Calculated properties

MgCd3S2Se2 (Amm2, orthorhombic), neutral S monovacancy (next to 2 Cd and 2 Mg), 32-atom cell, from the pure elements | r²SCAN | formation energy: 3.69 eV
Ba2FeTaO6 (P4/mmm), neutral O vacancy (next to 1 Fe and 1 Ta), 30-atom cell, from the pure elements | r²SCAN (remark: not the ground state; doubtful: the run may have ended in a false, metastable or unconverged electronic or spin state) | formation energy: 4.95 eV
Mg2BiO4 (I41/amd, tetragonal), neutral C in an interstitial position, 28-atom cell, from the pure elements | r²SCAN+SOC (remark: doubtful: it includes the strain energy of another functional's geometry) | formation energy: 0.01 eV
Fe6Al2B (P-62m, hexagonal), neutral Al antisite on the Fe site (13-fold site), 27-atom cell, from the pure elements | MACE-MPA-0 (machine-learned potential) | formation energy: 0.01 eV